Simulation summary

Formula, Space group, Case, Method, Result
GaSrZn, P-6m2, -, DFT (r2SCAN), net magnetic moment μ 0.00 μB per atom
As2HKO6, C2, -, hybrid DFT (HSE06), theoretical minimum direct band gap 4.75 eV; ρ 2.89 g cm⁻³; decomposition energy (negative if stable) 124 meV/atom
Ca2Ir3Si, R-3m, -, DFT (r2SCAN), mean atomic volume 17.2 Å³ per atom
LuGaS2, P63/mmc, -, hybrid DFT (HSE06), theoretical minimum direct band gap 2.92 eV; ρ 5.51 g cm⁻³; decomposition energy (negative if stable) 146 meV/atom
AlN6P2Ta, C2/c, -, DFT (r2SCAN), mean atomic volume 9.8 Å³ per atom
Na2O6TeTi, R3, -, DFT (r2SCAN), mean linear thermal expansion coefficient at 300 K within the full quasi-harmonic approximation (r2SCAN) 14.5 ppm/°C; fraction of the positive contribution to thermal expansion canceled by modes with negative Grüneisen parameters at 300 K (r2SCAN) 0.0 %
Ag5Se4Tl3, Pm, without spin polarization, DFT (PBE), mean atomic volume 27.1 Å³ per atom
MgN6W3, P63/mmc, -, DFT (r2SCAN), ρ 11.44 g cm⁻³; decomposition energy (negative if stable) 63 meV/atom; cohesive energy Ec 6.08 eV/atom